Simulation summary

Calculations on PaSn2Ge (P4/mmm) with DFT-r2SCAN yield a heat of formation of -0.30 eV/atom.
Calculations on α-V2O5 (Pmmn) with DFT-r2SCAN yield a heat of formation of -2.47 eV/atom. In the lab, it shows a formation enthalpy of -380 kcal/mol, or -2.35 eV/atom (298 K).
Calculations on rhombohedral Pb6Tl6CdK6 (R-3, no. 148) with DFT-r2SCAN yield a heat of formation of -0.21 eV/atom.
With DFT-r2SCAN, we obtain for tetragonal AuK2 (I4/mcm, no. 140) a heat of formation of -0.20 eV/atom.